DFT results

## Cs2TlSb7 [P-1, triclinic], (1 0 0)-oriented surface
r2SCAN+rVV10 results
remark: perhaps lowered by a distortion
surface energy γ: 0.2 J/m2

## Cu2AuVSe4 [P-42c, tetragonal], (0 0 1)-oriented surface
r²SCAN results
surface energy γ: 0.5 J/m2

## Ba2LaGaO5 [P21/c], (100) surface
r²SCAN results
surface energy γ: 0.9 J/m2

## TiAuIn [F-43m], (210) surface
r²SCAN results
surface energy γ: 1.5 J/m2

## Os4Ga2Al2Ge3 [P-4c2, tetragonal], (1 0 4)-oriented surface
r²SCAN results
remark: may be polar
surface energy γ: 1.9 J/m2

## Cs2SnCl4 [I4/mmm, tetragonal], (0 0 1)-oriented surface
r2SCAN+rVV10 results
surface energy γ: 0.1 J/m2

## Cs3(P2O2F10)(PF6) [P-1, triclinic], (1 -1 0)-oriented surface
r²SCAN results
surface energy γ: 0.1 J/m2

## LaSm2Th4N7 [P1, triclinic], (1 -1 2)-oriented surface
r²SCAN results
surface energy γ: 1.1 J/m2

## TlGe2PTe4 [R3m, rhombohedral], (01-15)-oriented surface
r²SCAN results
surface energy γ: 0.2 J/m2

## RbSnBi [I-42d, tetragonal], (0 0 1)-oriented surface
r²SCAN results
remark: may be polar
surface energy γ: 0.3 J/m2

## CoO2 [Pbcn], (221) surface
r²SCAN results
surface energy γ: 1.4 J/m2

## α-Zr [P63/mmc], (11-21) surface
r2SCAN+D4 results
surface energy γ: 1.9 J/m2
experimental value: Zr (α (hcp), P63/mmc): mean surface energy = 1.9 J/m²

## Mn2Ni8Ga3Al2Si [P4mm, tetragonal], (1 1 3)-oriented surface
r²SCAN results
surface energy γ: 1.7 J/m2

## rock-salt SiC [Fm-3m], (311) surface
r²SCAN results
surface energy γ: 1.0 J/m2
experimental value: SiC (hexagonal, P63mc): mean surface energy = 3 J/m²

## Rb3MoN3 [C2/m, monoclinic], (0 0 1)-oriented surface
r²SCAN results
surface energy γ: 0.4 J/m2

## Hf2TiPt2AuZn3 [Cmcm], (001) surface
PBEsol results
surface energy γ: 1.5 J/m2

## Zr3Nb2Ge3 [P63/mcm], (10-10) surface
r²SCAN results
surface energy γ: 2.1 J/m2

## Y4Zr3O12 [C2/m], (31-1) surface
r²SCAN results
surface energy γ: 1.2 J/m2

## Nd3WCr2B12 [Cmmm], (021) surface
r²SCAN results
surface energy γ: 2.4 J/m2

## AlSi3C3N [P3m1, trigonal], (10-10)-oriented surface
r²SCAN results
remark: may be polar
surface energy γ: 2.7 J/m2

## CaNiCo2O6 [C2/m, monoclinic], (1 3 1)-oriented surface, non-spin-polarized
r2SCAN+rVV10 results
surface energy γ: 1.5 J/m2

## Tl2In4Ga4Te19 [P-4], (110) surface
r²SCAN results
surface energy γ: 0.2 J/m2

## CuNi6O8 [Fm-3m, cubic], (1 0 0)-oriented surface
r²SCAN results
surface energy γ: 0.9 J/m2

## NiCuSi [P63/mmc, hexagonal], (10-12)-oriented surface, non-spin-polarized
r²SCAN results
surface energy γ: 1.4 J/m2

## LiGaS2 [I-42d], (102) surface
r2SCAN+rVV10 results
surface energy γ: 0.7 J/m2

## stibnite Sb2S3 [Pnma], (301) surface
r2SCAN+rVV10 results
surface energy γ: 0.3 J/m2

## TaV2P [Cmcm, orthorhombic], (1 1 2)-oriented surface
r²SCAN results
surface energy γ: 2.6 J/m2

## Li2Ga2Nb2O9 [P-3c1], (01-12) surface
r²SCAN results
surface energy γ: 1.1 J/m2

## BaSO3 [R3m], (11-20) surface
r²SCAN results
surface energy γ: 0.3 J/m2

## Ni5O4S [P63/mmc], (0001) surface
r²SCAN results
surface energy γ: 0.9 J/m2

## HoScGa [Pnma], (112) surface
r²SCAN results
surface energy γ: 1.2 J/m2

## Sc7B10S2 [P-6m2, hexagonal], (10-17)-oriented surface
r²SCAN results
surface energy γ: 1.9 J/m2